First-principles data

hybrid DFT (HSE06) run on interstitial H near SiO2 on Si-strained Si0.5Ge0.5(001), site in a-SiO2 at 0.9 Å from interface no. 2, bound to 1 O in the +1 state and to 1 Si in the -1 state (remark: one site in one model; its rebonding leaves an atom further out short of a bond; this method missed its lab check) finished: E_t − E_v (+1/0), Si0.5Ge0.5 = 0.30 eV, energy from the +1/0 defect transition level up to the Si0.5Ge0.5 CBM = 0.44 eV, Fermi level above the amorphous SiO2 VBM at which charge states +1 and 0 have equal formation energy = 4.91 eV, E_c − E(+1/0), amorphous SiO2 = 2.56 eV, E_t − E_v (0/-1), Si0.5Ge0.5 = 0.40 eV, energy from the 0/-1 defect transition level up to the Si0.5Ge0.5 CBM = 0.34 eV
DFT (r2SCAN) run on near-interface Ge vacancy in a pseudomorphic Si0.5Ge0.5/Si(001) heterostructure, d = 2.1 Å from interface 1 into Si0.5Ge0.5, NN: 4 Si (remark: one site in one model; a nearby site is lower; a lower state of another sort isn't counted; not converged with the cell's size; the same calculation in HSE06 missed its lab check) finished: E_t − E_v (-1/-2), Si0.5Ge0.5 = 0.14 eV